Calculated properties

[hybrid DFT (HSE06)] In2Na2Te3Se (C2): computed least direct gap = 2.14 eV, computed band gap with spin-orbit coupling = 1.97 eV, computed least direct gap with spin-orbit coupling = 1.97 eV
[hybrid DFT (HSE06)] In7Te10 (R32): computed least direct gap = 1.73 eV, computed band gap with spin-orbit coupling = 1.56 eV, computed least direct gap with spin-orbit coupling = 1.56 eV
[hybrid DFT (HSE06)] PaLiNaS3 (P21/m): computed least direct gap = 2.09 eV
[hybrid DFT (HSE06)] silver monofluorophosphate (Ag2PO3F) (C2/c): computed least direct gap = 2.70 eV, computed band gap with spin-orbit coupling = 2.64 eV